DFT results

Formula, Symmetry, System, Functional, Result
tetragonal Y4Ag3Zn, P4/mmm, +2% (001) biaxial strain, WC, N(E) within ~0.2 eV of E_F 0.728 states/eV per atom
tetragonal ordered CdS0.8Se0.2, I4/m, +2% [001] uniaxial strain, PBEsol, mean atomic volume 20.3 Å³ per atom
BaCaZn2, R3m, -, HISS, N(E) within ~0.2 eV of E_F 0.725 states/eV per atom; average electron speed at the Fermi level 3.997 10⁵ m/s
rhombohedral Cd5Hg2S7, R3m, -, HSE06, computed E_g (direct) 1.368 eV